Calculated properties

C14 Be2V by r2SCAN => ΔEf -0.25 eV/atom
Li3V2F8 (P21/c) by r²SCAN+U => ΔEf -3.13 eV/atom
Ni2FeP (Pnma, no. 62) by r2SCAN => ΔEf -0.34 eV/atom
RuNiCa2Ge2 (P-4m2, no. 115) by r2SCAN => ΔEf -0.57 eV/atom
Y3Cu3Ga (C2/m) by r2SCAN => ΔEf -0.35 eV/atom
SrSn2Te3 (P-3m1) by r²SCAN+rVV10 => ΔEf -0.82 eV/atom
NiP4O12 (P-1) by r²SCAN+U => ΔEf -1.97 eV/atom
AuSiTe (Pnma, no. 62) by r²SCAN+rVV10 => ΔEf 0.02 eV/atom
ScMg3Ag2 (P63/mmc) by r2SCAN => ΔEf -0.15 eV/atom
K2TiTeO6 (R3) by r2SCAN => ΔEf -2.12 eV/atom
Nb4SiC3 MAX phase by r2SCAN => ΔEf -0.61 eV/atom
Sn5Rh3Y2 (Cmc21, no. 36) by r2SCAN => ΔEf -0.76 eV/atom
ZrHf2Ca3P6 (C2/m, no. 12) by r2SCAN => ΔEf -1.46 eV/atom
La5Bi4As (I4/mmm) by r²SCAN+rVV10 => ΔEf -1.38 eV/atom
C4H12CaO10 (P-1, no. 2) by r²SCAN+rVV10 => ΔEf -1.18 eV/atom
Cl3F (Cmc21, no. 36) by r²SCAN+rVV10 => ΔEf -0.34 eV/atom